Crystal  Symmetry  Theory  Bulk modulus B_0 [GPa]
rhombohedral CsBrO₃  R3m  r2SCAN  20